Ti4P5 in I4/m | HSE06 hybrid DFT | ΔH$_{f}$: -1.02 eV per atom
La$_{4}$O$_{4}$TeS in Cmmm, orthorhombic, +1.6% biaxial strain parallel to (100), zero out-of-plane strain | DFT (PBEsol) | lowest zone-centre optic mode frequency (negative when imaginary): 25.11 cm^-1 | mean high-frequency relative permittivity: 6.341 | static refractive index n(0) averaged over directions: 2.518
Ga$_{3}$AlP$_{2}$N$_{2}$ in Cmm2, orthorhombic | AK13 (remark: doubtful) | m$_{h}$* (harmonic average over directions): 0.374 m₀
Sr$_{2}$PbSnO$_{6}$ in P2$_{1}$/c, monoclinic | rev-vdW-DF2 | electron band mass: 0.53 m₀
Si$_{2}$SnGe in Cc, monoclinic, uniaxial strain ∥ [001]: +1% | DFT (PBEsol) | strain energy: 0.875 meV per atom | uniaxial stress (+ tensile, − compressive): 1.180 GPa
Sc$_{3}$Se$_{2}$S in Immm, orthorhombic, uniaxial strain ∥ [001]: +1% | DFT (PBEsol) | volume: 18.9 A^3/atom
ZrTi$_{2}$S$_{2}$Se$_{4}$ in C2/m, monoclinic | HSE06 hybrid DFT | calculated smallest valence-to-conduction band gap at the same k-point: 0.752 eV
monoclinic ZrO2 in P21/c | DFT (PBEsol) | lowest zone-centre optic mode frequency (negative when imaginary): 106.2 cm^-1 | direction-averaged lattice contribution to the thermal conductivity at 300 K: 10.60 W/m-K | mean κ$_{lat}$ of the monoisotopic crystal at T = 300 K: 10.71 W/m-K [experiment: thermal conductivity 7.1 W/(m K) (monoclinic, ceramic, 298 K)]